First-principles data

CoO<sub>6</sub>RhSr [P312], neutral rhodium interstitial, 27-atom cell, from the pure elements / DFT-PBEsol / defect formation energy: -1.9 eV
Pd<sub>12</sub>Ti<sub>3</sub>Y [P4/mmm], neutral titanium vacancy defect (site 2 of 2), 32-atom cell, from the pure elements / PET-OMat-S (machine-learned potential) / defect formation energy: 3.6 eV
InPd<sub>2</sub>S<sub>3</sub> [P-3m1], phosphorus replacing sulfur, 1 in 18 / r²SCAN+SOC / density of states within about 0.4 eV of the Fermi level: 0.364 states/eV per atom
CN<sub>2</sub>Nb<sub>2</sub>W [P-6m2], phosphorus replacing nitrogen, 1 in 8 / hybrid DFT (HSE06) / substitution energy: 2.0 eV
Pt2CuIn [I4/mmm], neutral In vacancy, 32-atom cell, from the pure elements / hybrid DFT (HSE06) (remark: doubtful: it includes the strain energy of another functional's geometry) / defect formation energy: 3.2 eV
KOsF6 [R-3] / DFT (r2SCAN) / energy of formation: -2.4 eV/atom
K2HfH2F4 [Amm2] / DFT-PBEsol / shear modulus (Hill average): 29.89 GPa / Young's modulus (Hill average): 75.89 GPa / highest zone-centre vibration of the computed cell: 1252 cm⁻¹ / Poisson's ratio (Hill average): 0.269 / longitudinal speed of sound in a polycrystal: 4.444 km/s / transverse speed of sound in a polycrystal: 2.496 km/s
As<sub>3</sub>Ga<sub>4</sub>Sb [C222<sub>1</sub>] / DFT (r2SCAN) / lattice constant a: 11.57 Å / lattice constant b: 11.58 Å / lattice constant c: 5.778 Å
MnCo4Ge6 [I-42m] / DFT (r2SCAN) / density of states within about 0.4 eV of the Fermi level: 0.336 states/eV per atom / spin polarisation near the Fermi level: -9.02 % / largest spin moment on one atom: 4.365 μB
AsGa<sub>3</sub>InSb<sub>3</sub> (11-20) [R3m], 10.8 Å film / hybrid DFT (HSE06) / electron affinity: 3.9 eV
Ag<sub>4</sub>PdSr [F-43m], neutral strontium vacancy defect, 24-atom cell, from the pure elements / DFT (r2SCAN) / defect formation energy: 3.0 eV
Ir4As4Te3Se [R3] / MACE-MPA-0 (machine-learned potential) / bulk modulus: 137 GPa